Simulation summary

CaAg6Sn2 (P4/mmm) by SevenNet-l3i5 (machine-learned potential) (remark: doubtful: it relaxed to a cell whose proportions differ from the given one's by over 8%) → shear modulus (VRH average) 14.23 GPa, Hill Young's modulus EH 39.53 GPa, C11 72.82 GPa, C12 44.89 GPa, C13 56.70 GPa, C33 80.44 GPa
In2CN2O2 (P6_3/mmc) by DFT-PBEsol → shear modulus (VRH average) 19.51 GPa, Hill Young's modulus EH 55.95 GPa, C11 166.9 GPa, C12 134.0 GPa, C13 111.7 GPa